Calculated properties

With r2SCAN+rVV10, we obtain for Rb2PmYSe4 (P2/m) an energy of formation of -2.03 eV/atom.
With r2SCAN, we obtain for Rb3MgF6 (I4/m) an energy of formation of -2.87 eV/atom.
With r2SCAN+rVV10, we obtain for C12H9EuN2O8 (Cc) an energy of formation of -0.73 eV/atom.
With r2SCAN, we obtain for MoNi2Ir (Pnma) an energy of formation of -0.17 eV/atom.
With r2SCAN, we obtain for Hf2CoPdCu2Al2 (P-4m2) an energy of formation of -0.51 eV/atom.
With r2SCAN+rVV10, we obtain for C3H2F3N3S (P21/c) an energy of formation of -0.56 eV/atom.
Calculations on Tm2Mo3Si4 (P21/c) with r2SCAN yield an energy of formation of -0.72 eV/atom.
With r2SCAN, we obtain for Sc5Zr (P-62m) an energy of formation of 0.02 eV/atom.